Computed values

According to r2SCAN, W-site Pt in amorphous W₂N (site-averaged) (remark: not checked against measurements; a learned potential made the glass; some hops end in hardly any well; some hops differ from the host atom's; sites were chosen for an easy hop of the host's atom) has an activation energy of the vacancy hop relative to that of W itself (difference in barriers minus vacancy binding) of -0.87 eV.
At the r²SCAN ΔSCF level, the Hᵢ-Sc_Ga associate in wurtzite gallium nitride (charge +1, atom: N with 1 H at 1.03 Å, 3 Ga at 2.05 to 2.06 Å and 1 Sc at 2.15 Å, 1.0 Å from the defect) (remark: such values missed their lab check) shows a change in nitrogen 1s binding energy from its perfect-crystal value of 1.55 eV, an initial-state N 1s binding-energy shift with respect to the pristine crystal of 1.23 eV and a final-state relaxation contribution to the N 1s BE shift from the perfect-lattice value of 0.32 eV.